DFT results

compound, space group, system, functional, remark, result
ordered La2Br2.5Cl0.5, C2/m, "neutral La-site vacancy (next to 4 Br and 2 Cl), vs. pure elements, 30 atoms/cell", PET-MAD-S 1.6 (machine-learned potential), -, formation energy 0.46 eV
CaIn2Bi, P4/mmm, -, PBEsol, -, electronic density of states near the Fermi level (within about 0.4 eV) 0.452 states/eV per atom
GaAl2P2Sb, Imm2, "Sn substitutional on Sb, 1 out of 5", r2SCAN+SOC, doubtful: it includes the strain energy of another functional's geometry, ΔE_sub 1.26 eV
BaAg2SiSe2Te2, C2, -, HSE06, -, E_f -0.79 eV per atom
Co4Pd, R-3m, -, MEAM (force field), without LO-TO splitting, maximum zone-center phonon frequency (no LO-TO splitting) 315 cm-1
Sr2Bi2O2S3, C2/m, "P substitutional on O, 1 out of 6", LDA, -, computed electronic gap between occupied and empty levels 0.024 eV
Ba4Mg5Y, P4/mmm, -, PBEsol, -, computed energy gap 0.00 eV
BaNiSi, Cmce, "(001)-oriented surface, 15.0 Å thick film", MACE-MPA-0 (machine-learned potential), -, surface energy per unit area 0.96 J/m2
SnCoGe, F-43m, "(110)-oriented surface, 18.7 Å thick film", r2SCAN+rVV10, -, computed energy gap 0.00 eV
VCoSi, R-3m, "Mn substitutional on Co (next to 2 Si and 6 V), 25% Mn substitution", r²SCAN, -, "unit cell dimension a 3.720 angstrom; lattice parameter c 20.00 angstrom; ⟨dNN⟩ (dopant site, 8-fold coordination) 2.378 angstrom; volumetric strain based on volume per atom 0.080 %"
BaPtGaPbGe, Aem2, -, r²SCAN, -, θD from the mean sound velocity 213.7 K
PtPdAgB, R3m, "neutral B-site vacancy, vs. pure elements, 28 atoms/cell", PET-MAD-S 1.6 (machine-learned potential), -, formation energy 0.20 eV
VIr3, Pm-3m, "As substitutional on Ir, 1 out of 24", r²SCAN, -, electronic density of states near the Fermi level (within about 0.4 eV) 0.677 states/eV per atom
ordered Ta0.75Nb0.25Ru3, Im-3m, -, WC, -, electronic density of states near the Fermi level (within about 0.4 eV) 1.118 states/eV per atom
silver antimony telluride, C2/m, "(010)-oriented surface, 6.5 Å thick film", PBEsol, -, work function φ 4.64 eV
calcium indate, Cmcm, "neutral Ca-site vacancy, simulation box of 28 atoms", HSE06, -, computed electronic gap between occupied and empty levels 0.132 eV; cell spin magnetic moment 2 Bohr magnetons; maximum site-projected spin moment 0.558 Bohr magnetons
YCo2AlC, Cmcm, "(100) surface, 3.8 Å film", HSE06, -, computed energy gap 0.00 eV
Cr2NiB2, Immm, -, TM, doubtful: it includes the strain energy of another functional's geometry, E_f -0.41 eV per atom
KMnSbI6, P312, -, PBEsol, -, volume per atom 41.6 Å³ per atom
BaSrPd2P2, P-3m1, "Se substitutional on P, 1 out of 8", WC, -, electronic density of states near the Fermi level (within about 0.4 eV) 0.560 states/eV per atom
GaAlBN3, P2_1, "neutral Ga-site vacancy, simulation box of 36 atoms", r²SCAN, -, cell spin magnetic moment 3 Bohr magnetons; maximum site-projected spin moment 0.515 Bohr magnetons
barium nitride hydride, P-3m1, "(11-20)-oriented surface, 3.9 Å thick film", r²SCAN, -, surface energy per unit area 0.36 J/m2
RuI3, R-3, "sheet, 3 layers", LDA, -, electronic density of states near the Fermi level (within about 0.2 eV) 1.119 states/eV per atom
Mn3BeSe4, P-43m, -, PBEsol, not the ground state, total magnetic moment per atom 1.87 Bohr magnetons per atom